Simulation summary

Task: estimate the ωB97M-V/C-PCM//B3LYP-D4 with no outer waters result for the substitution step from [RuO(OH)<sub>4</sub>] + H<sub>2</sub>O<sub>2</sub> to [RuO(O<sub>2</sub>)(OH)<sub>2</sub>(H<sub>2</sub>O)] + H<sub>2</sub>O in water (ligand, in any protonation state: peroxide) (remark: not checked against measurements, and ωB97M-V/SMD's mean absolute error on binding constants is 8.1 log units; a ligand is largely a radical, so the oxidation state is only formal).
Answer: log10 of the equilibrium constant at 25 °C 3.2

Task: estimate the LAK on r2SCAN geometries result for an O atom (bonded to 3 Ga; 3.19 Å from the defect) at interstitial H (charge -1; as a hydroxyl; nearest metals Ga at 2.4 Å, Ga at 2.7 Å, Ga at 3.6 Å, Ga at 3.7 Å and Ga at 3.7 Å) in glassy Ga<sub>2</sub>O<sub>3</sub> (remark: such values missed their lab check; a learned potential made the glass; metals trap two of the electrons, and in HSE06 such forms are almost never as stable as charge +1).
Answer: quadrupole coupling C_Q of ¹⁷O 4.69 MHz

Task: estimate the r2SCAN ΔSCF result for an O atom (neighbours Zn at 1.82 Å (which has 3 O), In at 2.11 Å (6 O), In at 2.21 Å (5 O), In at 2.36 Å (5 O); 2.58 Å from the defect) at an O vacancy holding two H (charge 0; as two H on metals; the missing O was bonded to 3 In and 1 Zn; nearest metals In at 2.0 Å, In at 2.2 Å, In at 2.3 Å, Zn at 3.1 Å and Ga at 3.6 Å) in amorphous 2:1:1 indium-gallium-zinc oxide (remark: not checked against measurements; a learned potential made the glass).
Answer: core-level O 1s binding-energy shift (relative to its element's mean in the defect-free film) 0.33 eV

Q: What does r2SCAN give for bulk GaAs (F-43m) in which 3.12% of the gallium sites are occupied by tin (impurity density 6.9×10²⁰ cm⁻³) (without spin-orbit coupling, periodic arrangement of neutral dopant atoms, undoped bulk r2SCAN cell dimensions) (remark: the same calculation in HSE06 missed its lab check)?
A: The theoretical change in the band gap (undoped host with as many electrons in jellium) is -0.004 eV.

Q: What does HISS give for the Mg<sub>Hf</sub> defect in monoclinic HfO<sub>2</sub> (μ<sub>tot</sub>(q = -1) = 1 μB, μ<sub>tot</sub>(q = -2) = 0 μB) (remark: one charge is never the lowest (negative U); the carrier changes its orbital on the way; such barriers missed their lab check, and real ones can be far lower)?
A: The classical capture barrier from the configuration-coordinate curves (electron capture at charge -1) is 2.18 eV and the Marcus capture barrier (electron capture at charge -1) is 1.95 eV.

Task: estimate the transition-state theory on ωB97M-V//PBE0-D3(BJ) with Lindemann falloff result for the gas-phase reaction Al(CH3CH(CH3)O)(N(CH3)2)2 → AlH(N(CH3)2)2 + CH3C(CH3)O (remark: this method missed its lab check on main-group rates; the saddle lies below the separated products).
Answer: log10 of the rate constant in s⁻¹ (300 °C, in 100 Pa of N2) -0.6

Q: What does r2SCAN give for a Ga atom (with a share of the trapped electrons; neighbours O at 1.88, 1.88, 1.90, 2.07 and 2.09 Å; nearest metal In at 2.93 Å; 2.24 Å from the defect) at an O vacancy (charge 0; the missing O was bonded to 3 In and 1 Ga; nearest metals In at 1.7 Å, In at 2.2 Å, Ga at 2.2 Å, In at 2.3 Å and Ga at 3.5 Å) in amorphous InGaZnO4 (remark: such values missed their lab check; a learned potential made the glass; it may ionize in a larger cell)?
A: The quadrupole coupling C_Q of ⁷¹Ga is -19.5 MHz and the field-gradient asymmetry η is 0.58.

Task: estimate the LAK on r2SCAN geometries result for an O atom (bonded to 2 In and 1 Ga at 1.89 to 2.12 Å) in amorphous In-Ga-Zn oxide (In:Ga:Zn = 3:1:1) (defect-free, quenched sample 3) (remark: such values missed their lab check; a learned potential made the glass).
Answer: quadrupole coupling C_Q of ¹⁷O 3.18 MHz